Computed values

We ran r²SCAN on a sheet of Pt3S2Te2Se2 (+1% biaxial strain in its plane) and found that its ionization potential (IP) is 5.45 eV.

When a sheet of Ti2SSe3 (on the lattice of Sn2SSe3) is calculated with GGA-PBEsol (remark: doubtful: the cells may differ in a second way, such as a distortion that only some of them made, so their differences needn't come from the stated change), the ionization potential (IP) is 5.78 eV.

We ran HSE12s on a nanosheet of ordered GeSe₀.₅Te₀.₅ (-1.5% uniaxial strain along the shortest lattice vector) (remark: doubtful) and found that its ionization potential (IP) is 4.14 eV.

We ran DFT-LDA on a sheet of ScGeBiTe4 (+0.5% biaxial strain in its plane) (remark: doubtful) and found that its ionization potential (IP) is 5.97 eV.

We ran AM05 on a nanosheet of BiInSnTe₄ (+3% uniaxial strain along the shortest lattice vector) (remark: doubtful) and found that its ionization potential (IP) is 5.05 eV.

We ran GGA-PBEsol on a nanosheet of Hg₆TeS₃Se₂ (+1.6% in-plane biaxial strain) (remark: doubtful) and found that its ionization potential (IP) is 5.33 eV.

When a nanosheet of ordered SnSe₀.₇₅Te₀.₂₅ (in the Ge₄Se₃Te lattice) is calculated with HSE (remark: doubtful: the cells may differ in a second way, such as a distortion that only some of them made, so their differences needn't come from the stated change), the ionization potential (IP) is 3.76 eV.

We ran HSE06@PBE on a nanosheet of Sb₂S₃ (+1.6% uniaxial strain along the shortest lattice vector, other dimensions fixed) and found that its ionization potential (IP) is 5.92 eV.